r2SCAN gives RbCr5S8 (space group C2/m) an elastic constant (C44) of 41.3 GPa, an elastic constant (C55) of 31.5 GPa, an elastic constant (C66) of 42.8 GPa, an elastic constant (C15) of 2.4 GPa, an elastic constant (C25) of 6.5 GPa and an elastic constant (C35) of 15.7 GPa.